Computed values

Compound; Space group; Functional; Result
MoNi4Pd; F-43m; DFT (r2SCAN); "average Bader volume of Mo 13.7 Å3; average Bader volume of Ni 10.5 Å3; average Bader volume of Pd 15.2 Å3"
Cs3Ac3PuO8; R-3m; DFT (r2SCAN); CBM effective mass 36.00 m_e
Hf3Zr2In; Cmmm; DFT (r2SCAN); worst-axis resistivity scaling figure of merit ρ0 × λ 18.7 ×10⁻¹⁶ Ω m²
Zr4RhZn3; P4/mmm; DFT (r2SCAN); "minimum Zr–Rh interatomic distance 2.84 angstrom; minimum Zr–Zn interatomic distance 2.88 angstrom"